DFT results

We ran r²SCAN+rVV10 on a Pca2_1 Hf₀.₅Zr₀.₅O₂ (001) slab in vacuum (6 cation layers) (polar axis c, Hf and Zr in alternate planes, with 1 × (O²⁻ added on the positive face and O²⁻ taken off on the negative face) per 26 Å² cell, faces named by its polarization as cut) (remark: not checked against measurements; the film left that phase as it relaxed, and what it became depends on the search) and found that its percentage change from bulk in the separation of cation layers 1 and 2 (labelled from the positively polarised face) is 4.3 %, its percentage change from bulk in the separation of cation layers 2 and 3 (labelled from the positively polarised face) is 4.3 %, its percentage change from bulk in the separation of cation layers 3 and 4 (labelled from the positively polarised face) is 3.5 %, its percentage change from bulk in the separation of cation layers 4 and 5 (labelled from the positively polarised face) is 4.3 % and its percentage change from bulk in the separation of cation layers 5 and 6 (labelled from the positively polarised face) is 4.3 %.